First-principles data

With GGA-PBE, we obtain for Sc<sub>9</sub>AlIn<sub>2</sub>N<sub>12</sub> (scandium aluminum indium nitride) [#12] (remark: doubtful: it includes the strain energy of another functional's geometry) an alloy formation enthalpy from the R-3m parent compounds Sc<sub>3</sub>InN<sub>4</sub> and Sc<sub>3</sub>AlN<sub>4</sub> of 12.30 meV per atom.